First-principles data

[transition-state theory on r²SCAN+rVV10] amorphous SiO2 with 4.1 OH per nm², Mo(CO)6 adsorbed on a full inhibitor layer of 1,2,4-triazole (bound by triazole + OH* → C2H2N3* + H2O; 3.4 per nm²), 1.45 nm² cell, gas at 10 Pa (remark: not checked against measurements; one patch of a glass that a learned potential made; the slab has a lower form; with estimated vibrations): log10 of the equilibrium fractional coverage of the molecular (non-dissociated) precursor state at 250 °C, ignoring its reactions = -7.5